First-principles data

a free-standing (111) film of 5 cation layers cut from polar orthorhombic (Pca21) Hf0.5Zr0.5O2, polar axis c, Hf and Zr in alternate planes, with 2 × (F⁻ added on the positive face and O replaced by F on the negative face) per 45 Å² cell
functional: LDA on r²SCAN+rVV10 geometries
remark: not checked against measurements
vacuum level difference between the polar faces (positive minus negative): 0.09 eV